Formula, Space group, Case, Functional, Remark, Electron effective mass [mₑ]
ordered MgTiIrIn₀.₅Al₀.₅, P4̄m2, +1% (001) biaxial strain, MVS, doubtful, 0.94